Computed values

Within r2SCAN meta-GGA, the (11-20) surface plane of Sn2Pb3Se2Te3 (space group R3m, No. 160) (6.6 Å film) is found to have an ionisation energy of 4.62 eV.
A neutral N interstitial in Ti6N5 (space group C2/m) (33-atom cell, N-rich) was studied in PET-OMat-S (machine-learned potential), where its defect formation energy equals -2.48 eV.